Simulation summary

ωB97M-V/SMD//B3LYP-D4 gives the second transition state in the aqueous cleavage of the Si-O bond of Si(OH)3-OH by H3PO4 (4 further explicit waters, etchant at 1 mol/L, associative path; at this point: H transfer) a Si(central)–O(leaving) Wiberg index of 0.68, an IAO partial charge of the central Si of 1.89 e and an IAO partial charge of the leaving oxygen atom of -0.87 e.

ωB97M-V/SMD//B3LYP-D4 gives the TS3 structure on the Si–O cleavage pathway of SiF3-OSi(OH)3 (a molecular model of SiO2) reacting with HF in water (4 further explicit waters, etchant at 1 mol/L, associative path; at this point: H transfer) a Si(central)–O(leaving) Wiberg index of 0.43, an IAO partial charge of the central Si of 1.99 e and an IAO partial charge of the leaving oxygen atom of -0.93 e.

ωB97M-V/SMD//B3LYP-D4 predicts that the second intermediate in the aqueous cleavage of the Si-O bond of Si(OH)3-OSi(CH3)3 (a cluster model of a silylated oxide or low-k film) by water (3 further explicit waters, in pure water, associative path; at this point: adduct) has a Si(central)–O(leaving) Wiberg index of 0.34, an IAO partial charge of the central Si of 1.88 e and an IAO partial charge of the leaving oxygen atom of -0.82 e.

ωB97M-V/SMD//B3LYP-D4 predicts that TS1 (Si(OH)F2-OSiH3 + HF, Si–O cleavage, SiO2 cluster model, aq.) (6 further explicit waters, etchant at 1 mol/L, associative path; at this point: Si-F forms) has a Si(central)–O(leaving) Wiberg index of 0.76, an IAO partial charge of the central Si of 2.03 e, an IAO partial charge of the leaving oxygen atom of -1.01 e and a Wiberg bond index of the forming Si–F bond of 0.16.

ωB97M-V/SMD//B3LYP-D4 gives the second transition state in the aqueous cleavage of the Si-O bond of Si(OH)3-OH by water (helped by ethylenediamine) (3 further explicit waters, etchant at 1 mol/L, associative path; at this point: Si-O breaks and 2 H transfers) a Si(central)–O(leaving) Wiberg index of 0.28, an IAO partial charge of the central Si of 1.87 e and an IAO partial charge of the leaving oxygen atom of -0.79 e.

ωB97M-V/SMD//B3LYP-D4 gives the first transition state, in aqueous solution, for Si-O bond cleavage in the low-k SiOCH model cluster Si(CH3)2(OH)-OSiH3 by H2PO4⁻ (3 further explicit waters, etchant at 1 mol/L, associative path; at this point: Si-O forms and H transfer) a Si(central)–O(leaving) Wiberg index of 0.51, an IAO partial charge of the central Si of 1.65 e, an IAO partial charge of the leaving oxygen atom of -1.02 e and a Wiberg bond index of the forming Si–O bond of 0.44.

ωB97M-V/SMD//B3LYP-D4 predicts that the second intermediate in Si–O bond cleavage of Si(OSiH3)2(OH)-OH (SiO2 cluster model) by HF in water (3 further explicit waters, etchant at 1 mol/L, associative path; at this point: adduct) has a Si(central)–O(leaving) Wiberg index of 0.69 and an IAO partial charge of the leaving oxygen atom of -0.88 e.

ωB97M-V/SMD//B3LYP-D4 predicts that the second transition state in the aqueous cleavage of the Si-O bond of Si(OH)3-OHf(OH)3 (a cluster model of a silicate of Hf) by F⁻ (3 further explicit waters, etchant at 1 mol/L, associative path; at this point: 2 H transfers) has a Si(central)–O(leaving) Wiberg index of 0.52, an IAO partial charge of the central Si of 1.89 e and an IAO partial charge of the leaving oxygen atom of -0.91 e.

ωB97M-V/SMD//B3LYP-D4 gives the second intermediate in the aqueous cleavage of the Si-O bond of SiF3-OAl(OH)2(H2O) (a cluster model of a silicate of Al) by HF (3 further explicit waters, etchant at 1 mol/L, associative path; at this point: adduct) a Si(central)–O(leaving) Wiberg index of 0.59, an IAO partial charge of the central Si of 2.08 e and an IAO partial charge of the leaving oxygen atom of -0.89 e.

ωB97M-V/SMD//B3LYP-D4 gives the fourth intermediate in the aqueous cleavage of the Si-O bond of SiF3-OTi(OH)3 (a cluster model of a silicate of Ti) by HF (3 further explicit waters, etchant at 1 mol/L, associative path; at this point: adduct) a Si(central)–O(leaving) Wiberg index of 0.42, an IAO partial charge of the central Si of 1.97 e and an IAO partial charge of the leaving oxygen atom of -0.79 e.

ωB97M-V/SMD//B3LYP-D4 gives the third transition state in the aqueous cleavage of the Si-O bond of Si(OSi(OH)3)2F-OSi(OH)3 (a cluster model of SiO2) by OH⁻ (3 further explicit waters, etchant at 1 mol/L, associative path; at this point: Si-O breaks) a Si(central)–O(leaving) Wiberg index of 0.23, an IAO partial charge of the central Si of 1.95 e and an IAO partial charge of the leaving oxygen atom of -1.02 e.

ωB97M-V/SMD//B3LYP-D4 gives the first reaction intermediate formed when H3PO4 breaks the Si-O bond of Si(OH)F2-OSiH3 (a model cluster for SiO2) in water (6 further explicit waters, etchant at 1 mol/L, associative path; at this point: adduct) a Si(central)–O(leaving) Wiberg index of 0.69, an IAO partial charge of the central Si of 1.96 e and an IAO partial charge of the leaving oxygen atom of -1.03 e.